The reaction C6H6N* + NH3 → aniline + NH2* at a full inhibitor layer of aniline (bound by aniline → C6H6N* + ½ H2; 2.0 per nm²) on clean (110) facet of W (A = 1.48 nm², P = 10 Pa) was studied in transition-state theory on r2SCAN+rVV10 (remark: this method missed its lab check on layers' densities and losses; the reference surface relaxed to a lower form), where its Arrhenius activation energy of desorption of the gaseous product (250 °C) equals 2.04 eV, its log10 of the prefactor of desorption of the gaseous product in s⁻¹ (250 °C) equals 19.8 and its log10 of the rate constant of desorption of the gaseous product in s⁻¹ (250 °C) equals 0.2.

Within PBEsol (partly with r2SCAN force constants) + T-matrix and Boltzmann transport, Al on In's site in zinc-blende InAs [F-43m] (neutral) (remark: the same calculation in r2SCAN missed its lab check; the host's gap nearly or wholly closes in this functional) is found to have a lattice thermal conductivity at 300 K (1e17 defects/cm³) of 20.8 W/(m K), a lattice thermal conductivity at 300 K (1e18 defects/cm³) of 20.7 W/(m K), a lattice thermal conductivity at 300 K (1e19 defects/cm³) of 20.0 W/(m K), a lattice thermal conductivity at 300 K (1e20 defects/cm³) of 16.0 W/(m K) and a lattice thermal conductivity at 300 K (1e21 defects/cm³) of 8.21 W/(m K).

the sodium–cadmium neutral-atom pair in isolation (lowest state found, head-on (180° c.m. scattering), c.m. energies) was studied in scalar-relativistic ωB97M-V (remark: not checked against measurements), where its distance of closest approach (at 1000 eV) equals 0.506 Å and its distance of closest approach (at 3000 eV) equals 0.3354 Å.

the aqueous equilibrium [MoO3(OH)]⁻ + C2H4O3 ⇌ [MoO2(C2H2O3)(OH)(H2O)]⁻ (ligand, in any protonation state: glycolate) was studied in PBE0-D3(BJ)/SMD//B3LYP-D4 with no outer waters (remark: not checked against measurements, and ωB97M-V/SMD's mean absolute error on binding constants is 8.1 log units), where its log10 of the equilibrium constant at 25 °C equals 0.7.

aluminum interstitial in amorphous Zr61Ni39 (relaxed from the largest voids, site-averaged) was studied in PBEsol on r2SCAN geometries (remark: not checked against measurements; a learned potential made the glass), where its solution energy (against bulk Al) equals -0.52 eV.

Within r2SCAN+rVV10, the reaction HfCl4 → HfCl3* + Cl* at a full inhibitor layer of aniline (bound by aniline → C6H6N* + ½ H2; 4.5 per nm²), less one molecule per cell, on clean TiN(100) surface (lateral cell area: 1.78 nm²) (remark: not checked against measurements; from a constrained structure, not a true saddle; the top may be a constrained point on the way into the layer) is found to have a transition-state energy (relative to the separated reactants) of -0.24 eV and a shift of the transition-state energy by the inhibitor (inhibited less uninhibited surface, each at its best site) of 1.81 eV.

Within PBE0-D3(BJ)/SMD//B3LYP-D4, the aqueous cleavage of the Ta-O bond of TaO(OH)2-OTaO(OH)2 (a cluster model of Ta2O5) by H3PO4 (3 further explicit waters, etchant at 1 mol/L, a path on which the metal first binds the new group) (remark: this method missed its lab check; includes the metal's uptake of water; the metal may hold too few waters; forms with a further bridge, which can be much lower, were left out) is found to have a Gibbs energy of the product complex relative to the separated reactants (25 °C) of -58.9 kJ/mol.

Within B2GP-PLYP-D3(BJ)//ωB97X-D3(BJ), the reaction GaH(OH2)(g) + e⁻ → GaH⁻(g) + H2O(g) (remark: not checked against measurements) is found to have a thermochemical threshold energy at 0 K of 0.19 eV.